First-principles data

formula	theory	distance from the central Cd to the ligand N atom [Å]	IAO charge on the central Cd [e]	net atomic charge of the central cadmium atom by Bader partitioning [e]
gaseous Cd(NMe2)	PBE0-D3(BJ)	2.363	0.31	0.22